DFT results

| Formula | Space group | Case | Method | Remark | E_bind (> 0 attractive, < 0 repulsive) [eV] |
|---|---|---|---|---|---|
| cubic Cu | No. 225 | complex of an interstitial H atom and a substitutional P_Cu defect, 108-site cell, d_pair = 3.16 Å, 3 host neighbors in common, CN(H–Cu) = 6 | DFT-r2SCAN | not checked against measurements | -0.013 |